Computed values

Task: estimate the transition-state theory on rev-vdW-DF2//r²SCAN+rVV10 (no better than guessing on published processes) result for the initial uptake of HfCl4 after the inhibitor acetylacetone (enol) (100 Pa; a layer with a one-molecule gap in each cell wherever it stays) on adsorbate-free Cu(111) paired with beta-Si3N4(0001) having 6.0 OH and 6.0 NH per square nanometre (precursor supplied at 10 Pa) (remark: this method missed its lab check on sticking probabilities; first steps on ideal surfaces, not a film's selectivity; the limits are for a further step that takes 1 s or no time; the slab has a lower form; this approach missed its lab check on selectivity; uptake on Cu(111) may be too high; uptake on hydroxylated Si3N4 may be too low).
Answer: lower bound on log10 of the Cu(111):hydroxylated Si3N4 uptake-rate ratio at 150 °C -8.8, lower bound on log10 of the Cu(111):hydroxylated Si3N4 uptake-rate ratio at 250 °C -1.8, lower bound on log10 of the Cu(111):hydroxylated Si3N4 uptake-rate ratio at 350 °C -3.3, upper-bound log₁₀ uptake-rate ratio, Cu(111)/hydroxylated Si3N4, at 150 °C 9.2, upper-bound log₁₀ uptake-rate ratio, Cu(111)/hydroxylated Si3N4, at 250 °C 8.4 and upper-bound log₁₀ uptake-rate ratio, Cu(111)/hydroxylated Si3N4, at 350 °C 7.7